| compound | symmetry | method | remark | energy of mixing from Ba2CuO3 and Ba2CoO3 in the Immm structure [meV/atom] |
|---|---|---|---|---|
| CuCoBa₄O₆ | C2/m | r²SCAN | doubtful: the cell and its end members may not have kept one structure | -38.86 |